Relaxed structures from a DFT study of a neutral Al atom on Si's site in clean Si(001)-2×1, strained by +1.5% in its plane

They can include metastable forms and reference structures, such as a clean host or a free molecule. Learned potentials proposed many of the starting structures, and made any amorphous part.

A slab (AlH32Si223), relaxed in r2SCAN+rVV10 with the first 64 atoms held:
256
Lattice="15.6054 0 0 0 15.6054 0 0 0 30" pbc="T T F"
H 1.144 1.951 6
H 2.758 1.951 6
H 5.045 1.951 6
H 6.659 1.951 6
H 8.946 1.951 6
H 10.56 1.951 6
H 12.848 1.951 6
H 14.462 1.951 6
H 1.144 5.852 6
H 2.758 5.852 6
H 5.045 5.852 6
H 6.659 5.852 6
H 8.946 5.852 6
H 10.56 5.852 6
H 12.848 5.852 6
H 14.462 5.852 6
H 1.144 9.753 6
H 2.758 9.753 6
H 5.045 9.753 6
H 6.659 9.753 6
H 8.946 9.753 6
H 10.56 9.753 6
H 12.848 9.753 6
H 14.462 9.753 6
H 1.144 13.655 6
H 2.758 13.655 6
H 5.045 13.655 6
H 6.659 13.655 6
H 8.946 13.655 6
H 10.56 13.655 6
H 12.848 13.655 6
H 14.462 13.655 6
Si 0 1.951 6.955
Si 3.901 1.951 6.955
Si 7.803 1.951 6.955
Si 11.704 1.951 6.955
Si 0 5.852 6.955
Si 3.901 5.852 6.955
Si 7.803 5.852 6.955
Si 11.704 5.852 6.955
Si 0 9.753 6.955
Si 3.901 9.753 6.955
Si 7.803 9.753 6.955
Si 11.704 9.753 6.955
Si 0 13.655 6.955
Si 3.901 13.655 6.955
Si 7.803 13.655 6.955
Si 11.704 13.655 6.955
Si 0 0 8.3
Si 3.901 0 8.3
Si 7.803 0 8.3
Si 11.704 0 8.3
Si 0 3.901 8.3
Si 3.901 3.901 8.3
Si 7.803 3.901 8.3
Si 11.704 3.901 8.3
Si 0 7.803 8.3
Si 3.901 7.803 8.3
Si 7.803 7.803 8.3
Si 11.704 7.803 8.3
Si 0 11.704 8.3
Si 3.901 11.704 8.3
Si 7.803 11.704 8.3
Si 11.704 11.704 8.3
Si 1.951 0 9.64
Si 5.851 0.001 9.648
Si 9.754 -0.001 9.64
Si 13.655 0 9.647
Si 1.951 3.903 9.64
Si 5.845 3.899 9.64
Si 9.76 3.897 9.633
Si 13.654 3.903 9.647
Si 1.951 7.803 9.641
Si 9.752 7.802 9.646
Si 13.654 7.803 9.648
Si 1.951 11.703 9.64
Si 5.845 11.709 9.64
Si 9.759 11.707 9.634
Si 13.654 11.702 9.648
Si 5.853 7.803 9.652
Si 1.952 1.952 10.981
Si 5.854 1.952 10.994
Si 9.753 1.95 10.981
Si 13.655 1.951 10.994
Si 5.856 5.839 10.988
Si 9.749 5.837 10.974
Si 1.954 5.853 10.984
Si 13.652 5.852 10.998
Si 1.953 9.754 10.984
Si 5.856 9.769 10.986
Si 9.749 9.766 10.976
Si 13.651 9.752 10.998
Si 1.952 13.654 10.98
Si 5.854 13.655 10.994
Si 9.753 13.654 10.981
Si 13.655 13.654 10.994
Si 7.812 1.937 12.336
Si 0.009 1.951 12.331
Si 3.895 1.953 12.331
Si 11.697 1.952 12.331
Si 7.81 5.801 12.307
Si 0.008 5.854 12.331
Si 3.899 5.857 12.332
Si 11.691 5.857 12.333
Si 11.69 9.749 12.334
Si 0.007 9.751 12.331
Si 3.898 9.751 12.332
Si 7.807 9.804 12.307
Si 0.009 13.654 12.331
Si 3.894 13.655 12.331
Si 7.811 13.668 12.337
Si 11.696 13.653 12.332
Si 0.01 0 13.675
Si 3.887 0.001 13.674
Si 7.813 0 13.676
Si 11.689 0 13.673
Si 0.018 3.902 13.675
Si 3.896 3.905 13.675
Si 7.821 3.885 13.661
Si 11.696 3.904 13.675
Si 0.009 7.802 13.679
Si 3.865 7.804 13.689
Al 7.819 7.802 13.684
Si 11.705 7.802 13.693
Si 0.017 11.703 13.675
Si 3.896 11.703 13.675
Si 7.821 11.72 13.662
Si 11.695 11.702 13.675
Si 1.948 0.001 15.045
Si 5.848 0.001 14.993
Si 9.751 0 15.047
Si 13.65 0 14.992
Si 1.957 3.902 15.044
Si 5.863 3.906 14.99
Si 9.757 3.906 15.044
Si 13.661 3.902 14.991
Si 1.933 7.804 15.044
Si 5.789 7.804 15.019
Si 13.662 7.803 14.99
Si 1.957 11.704 15.044
Si 5.862 11.701 14.99
Si 9.756 11.698 15.044
Si 13.661 11.704 14.991
Si 9.805 7.802 15.082
Si 5.853 1.955 16.321
Si 13.657 1.951 16.323
Si 5.84 5.855 16.331
Si 13.657 5.852 16.326
Si 5.839 9.752 16.331
Si 13.658 9.754 16.326
Si 5.853 13.652 16.321
Si 13.656 13.654 16.324
Si 1.953 1.952 16.4
Si 9.758 1.954 16.397
Si 1.953 5.852 16.402
Si 9.778 5.853 16.412
Si 1.953 9.754 16.402
Si 9.778 9.752 16.412
Si 1.953 13.655 16.4
Si 9.758 13.651 16.397
Si 3.944 1.952 17.706
Si 7.765 1.953 17.702
Si 11.748 1.951 17.707
Si 15.567 1.95 17.705
Si 3.938 5.84 17.717
Si 11.755 5.837 17.72
Si 7.768 5.857 17.694
Si 15.569 5.851 17.706
Si 3.938 9.766 17.717
Si 7.767 9.75 17.694
Si 11.755 9.767 17.72
Si 15.568 9.756 17.706
Si 3.943 13.654 17.706
Si 7.766 13.654 17.702
Si 11.747 13.654 17.707
Si 15.567 13.657 17.705
Si 3.989 0.001 19.045
Si 7.773 0.001 19.046
Si 11.793 0 19.046
Si 7.722 3.906 19.039
Si 15.522 3.9 19.048
Si 3.991 7.803 19.043
Si 7.775 7.803 19.043
Si 11.795 7.803 19.044
Si 15.576 7.803 19.05
Si 7.722 11.7 19.039
Si 15.522 11.707 19.048
Si 15.575 0.001 19.052
Si 3.931 3.895 19.06
Si 11.748 3.893 19.063
Si 3.931 11.711 19.06
Si 11.749 11.712 19.063
Si 1.988 0.001 20.265
Si 9.791 0.001 20.263
Si 1.913 3.897 20.271
Si 9.721 3.901 20.262
Si 1.99 7.804 20.263
Si 9.792 7.802 20.26
Si 1.913 11.71 20.27
Si 9.721 11.704 20.262
Si 5.886 0.001 20.51
Si 13.688 0.001 20.516
Si 5.828 3.902 20.51
Si 13.632 3.896 20.522
Si 5.888 7.803 20.508
Si 13.688 7.803 20.514
Si 5.827 11.705 20.51
Si 13.633 11.71 20.523
Si 1.951 1.947 21.583
Si 9.755 1.951 21.577
Si 1.954 5.852 21.577
Si 9.757 5.852 21.574
Si 1.954 9.755 21.577
Si 9.758 9.752 21.575
Si 1.951 13.659 21.583
Si 9.756 13.654 21.576
Si 13.66 1.948 21.913
Si 5.858 1.952 21.902
Si 5.858 5.854 21.901
Si 13.658 5.852 21.907
Si 5.857 9.753 21.901
Si 13.659 9.754 21.906
Si 5.858 13.655 21.902
Si 13.661 13.659 21.913
Si 3.788 1.851 23.117
Si 11.584 1.85 23.119
Si 0.124 2.05 23.128
Si 7.927 2.055 23.119
Si 0.125 5.753 23.12
Si 7.929 5.752 23.115
Si 3.787 5.954 23.115
Si 11.584 5.956 23.117
Si 3.786 9.652 23.115
Si 11.586 9.651 23.118
Si 0.126 9.855 23.12
Si 7.928 9.856 23.116
Si 0.125 13.557 23.129
Si 7.927 13.556 23.117
Si 3.787 13.755 23.117
Si 11.585 13.756 23.118
Si 8.803 0.003 23.845
Si 2.91 3.903 23.846
Si 10.706 3.904 23.846
Si 1.006 7.803 23.848
Si 8.807 7.805 23.844
Si 2.909 11.703 23.847
Si 10.708 11.703 23.845
Si 1.006 0.001 23.856
Si 3.236 0.001 24.525
Si 11.028 0 24.526
Si 0.683 3.903 24.529
Si 8.48 3.904 24.531
Si 3.233 7.803 24.527
Si 11.033 7.803 24.531
Si 0.683 11.703 24.531
Si 8.481 11.706 24.526

A slab (AlH32Si223), relaxed in r2SCAN+rVV10 with the first 64 atoms held:
256
Lattice="15.6054 0 0 0 15.6054 0 0 0 30" pbc="T T F"
H 1.144 1.951 6
H 2.758 1.951 6
H 5.045 1.951 6
H 6.659 1.951 6
H 8.946 1.951 6
H 10.56 1.951 6
H 12.848 1.951 6
H 14.462 1.951 6
H 1.144 5.852 6
H 2.758 5.852 6
H 5.045 5.852 6
H 6.659 5.852 6
H 8.946 5.852 6
H 10.56 5.852 6
H 12.848 5.852 6
H 14.462 5.852 6
H 1.144 9.753 6
H 2.758 9.753 6
H 5.045 9.753 6
H 6.659 9.753 6
H 8.946 9.753 6
H 10.56 9.753 6
H 12.848 9.753 6
H 14.462 9.753 6
H 1.144 13.655 6
H 2.758 13.655 6
H 5.045 13.655 6
H 6.659 13.655 6
H 8.946 13.655 6
H 10.56 13.655 6
H 12.848 13.655 6
H 14.462 13.655 6
Si 0 1.951 6.955
Si 3.901 1.951 6.955
Si 7.803 1.951 6.955
Si 11.704 1.951 6.955
Si 0 5.852 6.955
Si 3.901 5.852 6.955
Si 7.803 5.852 6.955
Si 11.704 5.852 6.955
Si 0 9.753 6.955
Si 3.901 9.753 6.955
Si 7.803 9.753 6.955
Si 11.704 9.753 6.955
Si 0 13.655 6.955
Si 3.901 13.655 6.955
Si 7.803 13.655 6.955
Si 11.704 13.655 6.955
Si 0 0 8.3
Si 3.901 0 8.3
Si 7.803 0 8.3
Si 11.704 0 8.3
Si 0 3.901 8.3
Si 3.901 3.901 8.3
Si 7.803 3.901 8.3
Si 11.704 3.901 8.3
Si 0 7.803 8.3
Si 3.901 7.803 8.3
Si 7.803 7.803 8.3
Si 11.704 7.803 8.3
Si 0 11.704 8.3
Si 3.901 11.704 8.3
Si 7.803 11.704 8.3
Si 11.704 11.704 8.3
Si 1.951 0 9.64
Si 5.851 0.001 9.648
Si 9.754 -0.001 9.64
Si 13.655 0 9.647
Si 1.951 3.903 9.64
Si 5.846 3.899 9.64
Si 9.761 3.897 9.633
Si 13.654 3.903 9.647
Si 1.951 7.803 9.641
Si 9.751 7.802 9.646
Si 13.654 7.803 9.648
Si 1.951 11.703 9.64
Si 5.845 11.708 9.64
Si 9.76 11.707 9.634
Si 13.654 11.702 9.648
Si 5.853 7.803 9.652
Si 1.952 1.952 10.98
Si 5.854 1.952 10.994
Si 9.753 1.95 10.981
Si 13.655 1.951 10.994
Si 5.856 5.839 10.988
Si 9.749 5.837 10.974
Si 1.954 5.853 10.984
Si 13.652 5.852 10.997
Si 1.953 9.754 10.983
Si 5.856 9.769 10.987
Si 9.749 9.766 10.976
Si 13.651 9.752 10.998
Si 1.952 13.654 10.98
Si 5.854 13.655 10.994
Si 9.753 13.654 10.982
Si 13.655 13.654 10.994
Si 7.812 1.937 12.336
Si 0.009 1.952 12.331
Si 3.895 1.952 12.331
Si 11.697 1.951 12.331
Si 7.81 5.8 12.307
Si 0.008 5.853 12.331
Si 3.899 5.857 12.332
Si 11.691 5.857 12.333
Si 11.69 9.748 12.334
Si 0.008 9.752 12.331
Si 3.898 9.75 12.332
Si 7.807 9.805 12.307
Si 0.008 13.654 12.331
Si 3.895 13.655 12.331
Si 7.811 13.667 12.336
Si 11.696 13.654 12.332
Si 0.018 0 13.674
Si 3.895 0.001 13.675
Si 7.821 0 13.676
Si 11.697 0 13.675
Si 0.01 3.902 13.676
Si 3.888 3.905 13.674
Si 7.813 3.884 13.662
Si 11.688 3.904 13.674
Si 0.017 7.802 13.679
Si 3.873 7.804 13.69
Al 7.829 7.802 13.683
Si 11.714 7.802 13.693
Si 0.009 11.703 13.676
Si 3.888 11.703 13.674
Si 7.813 11.72 13.662
Si 11.688 11.702 13.674
Si 1.957 0.001 15.045
Si 5.859 0.001 14.994
Si 9.76 0 15.047
Si 13.662 0 14.992
Si 1.949 3.902 15.045
Si 5.851 3.906 14.99
Si 9.749 3.906 15.044
Si 13.65 3.902 14.991
Si 1.942 7.803 15.044
Si 5.802 7.804 15.017
Si 13.674 7.803 14.99
Si 1.948 11.704 15.044
Si 5.85 11.701 14.99
Si 9.748 11.699 15.044
Si 13.649 11.704 14.991
Si 9.817 7.802 15.084
Si 5.853 1.955 16.321
Si 13.657 1.951 16.324
Si 5.839 5.855 16.33
Si 13.657 5.852 16.326
Si 5.839 9.752 16.331
Si 13.657 9.754 16.326
Si 5.853 13.652 16.321
Si 13.657 13.654 16.323
Si 1.953 1.952 16.4
Si 9.758 1.954 16.398
Si 1.953 5.852 16.402
Si 9.777 5.852 16.413
Si 1.953 9.754 16.402
Si 9.777 9.753 16.412
Si 1.953 13.655 16.4
Si 9.758 13.651 16.398
Si 3.943 1.95 17.706
Si 7.766 1.954 17.702
Si 11.748 1.95 17.707
Si 15.568 1.952 17.706
Si 3.939 5.841 17.716
Si 11.755 5.839 17.72
Si 15.568 5.85 17.706
Si 7.766 5.855 17.693
Si 3.938 9.765 17.717
Si 7.767 9.752 17.694
Si 11.754 9.767 17.72
Si 15.568 9.758 17.706
Si 3.943 13.655 17.706
Si 7.765 13.652 17.702
Si 11.747 13.656 17.707
Si 15.567 13.655 17.705
Si 7.721 0 19.041
Si 15.522 0 19.046
Si 7.774 3.907 19.044
Si 3.938 7.803 19.048
Si 7.721 7.803 19.038
Si 11.741 7.803 19.049
Si 15.523 7.803 19.044
Si 7.775 11.7 19.044
Si 3.936 0 19.051
Si 11.74 0 19.051
Si 3.984 3.895 19.056
Si 11.801 3.893 19.058
Si 15.574 3.9 19.054
Si 3.984 11.712 19.056
Si 11.802 11.712 19.058
Si 15.575 11.707 19.054
Si 1.917 0 20.264
Si 9.72 0 20.262
Si 1.984 3.898 20.272
Si 9.792 3.902 20.262
Si 1.918 7.803 20.261
Si 9.72 7.802 20.259
Si 1.985 11.71 20.272
Si 9.792 11.704 20.263
Si 5.826 0 20.511
Si 13.628 0 20.516
Si 5.888 3.902 20.511
Si 13.693 3.897 20.524
Si 5.827 7.803 20.508
Si 13.627 7.803 20.513
Si 5.888 11.704 20.511
Si 13.693 11.71 20.523
Si 1.95 1.947 21.583
Si 9.756 1.951 21.576
Si 1.951 5.854 21.578
Si 9.756 5.853 21.575
Si 1.953 9.753 21.577
Si 9.757 9.752 21.574
Si 1.951 13.66 21.585
Si 9.756 13.655 21.577
Si 13.66 1.947 21.913
Si 5.859 1.951 21.902
Si 5.858 5.853 21.901
Si 13.658 5.854 21.907
Si 5.857 9.753 21.902
Si 13.659 9.753 21.907
Si 5.858 13.654 21.902
Si 13.661 13.659 21.913
Si 0.124 1.849 23.128
Si 7.928 1.851 23.118
Si 3.787 2.049 23.115
Si 11.584 2.053 23.119
Si 3.786 5.752 23.115
Si 11.584 5.751 23.117
Si 0.124 5.958 23.122
Si 7.928 5.957 23.117
Si 0.125 9.651 23.121
Si 7.928 9.651 23.116
Si 3.785 9.852 23.114
Si 11.586 9.854 23.116
Si 3.788 13.552 23.118
Si 11.586 13.555 23.119
Si 0.124 13.759 23.129
Si 7.927 13.757 23.118
Si 10.707 0.001 23.846
Si 1.001 3.905 23.848
Si 8.806 3.905 23.844
Si 2.905 7.802 23.846
Si 10.705 7.803 23.846
Si 1.005 11.704 23.847
Si 8.804 11.704 23.844
Si 2.914 15.603 23.849
Si 0.689 0.001 24.533
Si 8.481 0.001 24.527
Si 3.228 3.901 24.518
Si 11.032 3.903 24.53
Si 0.679 7.805 24.536
Si 8.479 7.804 24.533
Si 3.231 11.701 24.526
Si 11.03 11.703 24.525

A slab (AlH32Si223, net moment 1 μB), relaxed in r2SCAN+rVV10 with the first 64 atoms held:
256
Lattice="15.6054 0 0 0 15.6054 0 0 0 32.5" pbc="T T F"
H 1.144 1.951 6
H 2.758 1.951 6
H 5.045 1.951 6
H 6.659 1.951 6
H 8.946 1.951 6
H 10.56 1.951 6
H 12.848 1.951 6
H 14.462 1.951 6
H 1.144 5.852 6
H 2.758 5.852 6
H 5.045 5.852 6
H 6.659 5.852 6
H 8.946 5.852 6
H 10.56 5.852 6
H 12.848 5.852 6
H 14.462 5.852 6
H 1.144 9.753 6
H 2.758 9.753 6
H 5.045 9.753 6
H 6.659 9.753 6
H 8.946 9.753 6
H 10.56 9.753 6
H 12.848 9.753 6
H 14.462 9.753 6
H 1.144 13.655 6
H 2.758 13.655 6
H 5.045 13.655 6
H 6.659 13.655 6
H 8.946 13.655 6
H 10.56 13.655 6
H 12.848 13.655 6
H 14.462 13.655 6
Si 0 1.951 6.955
Si 3.901 1.951 6.955
Si 7.803 1.951 6.955
Si 11.704 1.951 6.955
Si 0 5.852 6.955
Si 3.901 5.852 6.955
Si 7.803 5.852 6.955
Si 11.704 5.852 6.955
Si 0 9.753 6.955
Si 3.901 9.753 6.955
Si 7.803 9.753 6.955
Si 11.704 9.753 6.955
Si 0 13.655 6.955
Si 3.901 13.655 6.955
Si 7.803 13.655 6.955
Si 11.704 13.655 6.955
Si 0 0 8.3
Si 3.901 0 8.3
Si 7.803 0 8.3
Si 11.704 0 8.3
Si 0 3.901 8.3
Si 3.901 3.901 8.3
Si 7.803 3.901 8.3
Si 11.704 3.901 8.3
Si 0 7.803 8.3
Si 3.901 7.803 8.3
Si 7.803 7.803 8.3
Si 11.704 7.803 8.3
Si 0 11.704 8.3
Si 3.901 11.704 8.3
Si 7.803 11.704 8.3
Si 11.704 11.704 8.3
Si 1.951 0 9.64
Si 5.852 0 9.646
Si 9.754 0 9.639
Si 13.655 0 9.647
Si 1.95 3.901 9.639
Si 5.852 3.902 9.646
Si 9.753 3.902 9.638
Si 13.654 3.902 9.646
Si 1.951 7.803 9.639
Si 5.852 7.803 9.646
Si 9.754 7.803 9.638
Si 13.655 7.803 9.646
Si 1.951 11.704 9.639
Si 5.852 11.704 9.646
Si 9.753 11.704 9.638
Si 13.654 11.703 9.646
Si 1.951 1.951 10.98
Si 5.853 1.951 10.992
Si 9.753 1.951 10.978
Si 13.654 1.952 10.992
Si 1.951 5.852 10.979
Si 5.853 5.852 10.993
Si 9.753 5.852 10.978
Si 13.654 5.852 10.992
Si 1.951 9.753 10.979
Si 5.853 9.753 10.992
Si 9.753 9.753 10.978
Si 13.654 9.753 10.992
Si 1.951 13.655 10.981
Si 5.853 13.654 10.992
Si 9.753 13.654 10.978
Si 13.654 13.654 10.992
Si 0.006 1.952 12.329
Si 3.895 1.952 12.329
Si 7.812 1.951 12.329
Si 11.695 1.952 12.329
Si 0.007 5.853 12.329
Si 3.894 5.853 12.329
Si 7.812 5.853 12.329
Si 11.695 5.853 12.329
Si 0.007 9.752 12.328
Si 3.894 9.753 12.329
Si 7.812 9.752 12.329
Si 11.695 9.753 12.329
Si 0.006 13.653 12.329
Si 3.895 13.654 12.329
Si 7.812 13.654 12.329
Si 11.695 13.654 12.329
Si 0.004 0 13.671
Si 3.892 0 13.672
Si 7.814 0 13.672
Si 11.687 0 13.67
Si 0.014 3.904 13.672
Si 3.895 3.903 13.673
Si 7.82 3.902 13.672
Si 11.694 3.903 13.674
Si 0.006 7.802 13.674
Si 3.887 7.803 13.673
Si 7.812 7.802 13.675
Si 11.686 7.803 13.673
Si 0.014 11.701 13.672
Si 3.895 11.703 13.673
Si 7.82 11.702 13.672
Si 11.694 11.703 13.674
Si 1.946 0 15.031
Si 5.854 0 14.993
Si 9.75 0 15.044
Si 13.645 0 14.99
Si 1.955 3.903 15.04
Si 5.859 3.904 14.99
Si 9.757 3.903 15.046
Si 13.658 3.905 14.991
Si 1.947 7.803 15.041
Si 5.848 7.803 14.993
Si 9.749 7.803 15.047
Si 13.646 7.803 14.991
Si 1.955 11.702 15.04
Si 5.859 11.702 14.99
Si 9.757 11.702 15.046
Si 13.658 11.7 14.991
Si 5.859 1.954 16.324
Si 13.652 1.953 16.32
Si 5.854 5.852 16.326
Si 13.648 5.855 16.326
Si 5.854 9.753 16.326
Si 13.648 9.751 16.327
Si 5.859 13.651 16.323
Si 13.652 13.652 16.32
Si 1.951 1.947 16.386
Si 9.754 1.951 16.399
Si 1.952 5.854 16.397
Si 9.751 5.853 16.405
Si 1.952 9.752 16.397
Si 9.751 9.752 16.405
Si 1.951 13.658 16.386
Si 9.754 13.654 16.399
Si 3.939 1.948 17.691
Si 15.568 1.946 17.692
Si 7.769 1.956 17.711
Si 11.743 1.956 17.706
Si 3.942 5.852 17.704
Si 7.762 5.856 17.714
Si 11.739 5.855 17.715
Si 15.564 5.853 17.699
Si 11.739 9.749 17.716
Si 3.942 9.752 17.704
Si 7.762 9.75 17.714
Si 15.564 9.753 17.699
Si 7.769 13.65 17.71
Si 11.743 13.648 17.705
Si 3.939 13.657 17.691
Si 15.568 13.66 17.692
Si 3.984 0 19.034
Si 7.771 0 19.047
Si 11.793 -0.001 19.036
Si 15.575 0 19.043
Si 3.93 3.893 19.035
Si 15.528 3.895 19.029
Si 15.571 7.803 19.045
Si 3.93 11.712 19.035
Si 15.527 11.711 19.029
Si 7.729 3.908 19.06
Si 11.732 3.904 19.06
Si 3.989 7.803 19.05
Si 7.768 7.803 19.065
Si 11.77 7.802 19.068
Si 7.728 11.698 19.06
Si 11.732 11.701 19.06
Si 9.794 -0.001 20.249
Si 1.988 0 20.258
Si 1.916 3.898 20.255
Si 9.726 3.918 20.301
Si 1.983 7.803 20.26
Si 9.771 7.802 20.307
Si 1.916 11.709 20.255
Si 9.726 11.686 20.301
Si 5.876 0 20.502
Si 13.688 0 20.505
Si 5.811 3.891 20.497
Si 13.639 3.888 20.495
Si 5.881 7.803 20.529
Si 13.684 7.803 20.509
Si 5.811 11.714 20.497
Si 13.638 11.717 20.494
Si 9.764 1.939 21.575
Si 1.952 1.951 21.572
Si 1.949 5.849 21.568
Si 9.706 5.863 21.647
Si 9.706 9.74 21.646
Si 1.948 9.758 21.567
Si 1.951 13.656 21.573
Si 9.764 13.664 21.576
Si 5.847 1.945 21.895
Si 13.66 1.947 21.898
Si 5.838 5.824 21.894
Si 13.683 5.834 21.878
Si 5.839 9.782 21.894
Si 13.682 9.771 21.878
Si 5.847 13.66 21.895
Si 13.66 13.658 21.899
Si 3.779 1.848 23.115
Si 11.592 1.833 23.114
Si 0.125 2.05 23.112
Si 7.925 2.014 23.102
Si 0.13 5.739 23.112
Si 3.773 5.947 23.104
Si 11.637 5.896 23.111
Si 3.773 9.66 23.103
Si 11.636 9.711 23.11
Si 0.13 9.863 23.111
Si 0.124 13.553 23.114
Si 7.924 13.59 23.102
Si 3.779 13.76 23.115
Si 11.592 13.774 23.116
Si 7.857 5.693 23.159
Si 7.857 9.912 23.16
Si 1.003 -0.001 23.843
Si 8.822 -0.001 23.834
Si 2.895 3.898 23.843
Si 10.69 3.872 23.836
Si 0.997 7.801 23.834
Si 2.895 11.709 23.842
Si 10.688 11.736 23.837
Al 8.595 7.803 24.056
Si 11.043 7.804 24.343
Si 3.227 0.001 24.53
Si 8.472 3.84 24.506
Si 0.671 3.894 24.534
Si 3.223 7.804 24.507
Si 0.67 11.708 24.533
Si 8.471 11.764 24.509
Si 11.049 0.001 24.554
